| Compound | Symmetry | System | Theory | Remark | ²⁹Si isotropic hf coupling (Axx + Ayy + Azz)/3 [MHz] | Axial spin-dipolar term b of the ²⁹Si A-tensor (A∥ = a_iso + 2b) [MHz] |
|---|---|---|---|---|---|---|
| 4H-SiC | P63mc | F on C's site next to vanadium (V, which isn't a vacancy) on Si's site, 4H polytype, charge +3, spin 1/2, on the quasi-cubic site of C and the quasi-cubic site of Si, about C1 symmetry, nucleus: Si with 4 C at 1.86 to 1.90 Å, 3.23 Å from the atom with the most spin | r2SCAN on HSE06 geometries | the isotropic part lacks core polarization | -12.2 | -0.80 |
| diamond cubic Si | Fd-3m, No. 227 | defect pair of an interstitial vanadium atom and gold on a lattice site, charge +1, spin 1/2, about C2v symmetry, nucleus: Si with 3 Si at 2.33 to 2.36 Å and 1 Au at 2.40 Å, 4.65 Å from the atom with the most spin, mean of 2 alike | HSE06 hybrid DFT | the ground state is unsure; may be spin-contaminated; rough, as it's sensitive to the k-mesh; the isotropic part lacks core polarization | 87.3 | 22.2 |